DFT results

1. Ga4Fe5Mn [P4/mmm, no. 123]: optB86b-vdW magnetization M 0.41 Bohr magnetons per atom
2. Pb3SnHgSe5 [R3m]: DFT-HSE06 theoretical density 8.032 g/cm3, average nearest-neighbor distance 3.000 Å, cell length a 4.293 Å, c-axis lattice parameter 51.91 Å, mean distance between the selenium site and the 6 closest atoms 3.024 Å
3. PbAlAg2La [I4mm, no. 107], I4mm order with 50% unlike pairs: PET-MAD-S 1.6 (machine-learned potential) E_f -0.36 eV/atom
4. MoNbAs4 [P2/m, no. 10], +0.75% shear strain between [010] and [001]: DFT-HSE06 DOS within ~0.4 eV of EF 0.239 states/eV per atom, ΔE vs. the undeformed cell 0.368 meV per atom, shear stress 0.924 GPa